1. AsIrMg (No. 189): r²SCAN minimum Ir–As interatomic distance 2.52 Å, minimum Mg–As interatomic distance 2.75 Å
2. C7NbSc12 (No. 148): r²SCAN minimum Sc–C interatomic distance 2.23 Å, minimum Nb–C interatomic distance 2.31 Å
3. Rb3Te3Zr (No. 12): r2SCAN+rVV10 minimum Zr–Te interatomic distance 2.77 Å, nearest-neighbour Rb–Rb distance 3.41 Å, minimum Rb–Te interatomic distance 3.46 Å
4. AgAuSe4 (No. 13): r²SCAN nearest-neighbour Se–Se distance 2.38 Å, minimum Au–Se interatomic distance 2.51 Å, minimum Ag–Se interatomic distance 2.63 Å
5. Al11MnSr (No. 12): r²SCAN minimum Mn–Al interatomic distance 2.61 Å, nearest-neighbour Al–Al distance 2.62 Å, minimum Sr–Al interatomic distance 3.31 Å
6. Au3Ca2Ga2 (No. 63): r²SCAN minimum Au–Ga interatomic distance 2.58 Å, minimum Ca–Au interatomic distance 3.07 Å
7. C3Nb4Ti2Zn3 (No. 15): r²SCAN minimum Ti–C interatomic distance 2.12 Å, minimum Nb–C interatomic distance 2.16 Å, minimum Ti–Zn interatomic distance 2.80 Å
8. N3PrW (No. 161): r²SCAN minimum W–N interatomic distance 1.88 Å, minimum Pr–N interatomic distance 2.53 Å
9. Al3Gd3Ge2Os (No. 189): r²SCAN minimum Os–Al interatomic distance 2.65 Å, minimum Al–Ge interatomic distance 2.81 Å, minimum Gd–Os interatomic distance 2.91 Å
10. C11H16O6 (No. 4): r2SCAN+rVV10 minimum H–O interatomic distance 0.97 Å, minimum C–H interatomic distance 1.09 Å, minimum C–O interatomic distance 1.21 Å
11. ordered Zr0.1875Ti0.8125 (No. 38): r²SCAN nearest-neighbour Ti–Ti distance 2.81 Å, minimum Zr–Ti interatomic distance 2.89 Å, nearest-neighbour Zr–Zr distance 2.95 Å
12. C2HCl5 (No. 14): r2SCAN+rVV10 minimum C–H interatomic distance 1.09 Å, nearest-neighbour C–C distance 1.55 Å, minimum C–Cl interatomic distance 1.77 Å
13. Cu3Ga4Y2Zn (No. 115): r²SCAN minimum Cu–Ga interatomic distance 2.35 Å, minimum Zn–Ga interatomic distance 2.48 Å, minimum Y–Ga interatomic distance 3.11 Å
14. Y4Rh2Zn (P4/mmm): r²SCAN minimum Y–Rh interatomic distance 2.97 Å, minimum Y–Zn interatomic distance 2.99 Å
15. MnNi3Cu4 (C2/m): r²SCAN minimum Ni–Cu interatomic distance 2.48 Å, minimum Mn–Ni interatomic distance 2.50 Å
16. Ir5Sc2Sn (No. 55): r²SCAN minimum Sc–Ir interatomic distance 2.70 Å, nearest-neighbour Ir–Ir distance 2.71 Å, minimum Ir–Sn interatomic distance 2.73 Å